Simulation summary

- MgNaAs [P4/nmm, tetragonal], uniaxial [100] strain of -1%: DFT (LDA) calculated minimum direct band gap 0.978 eV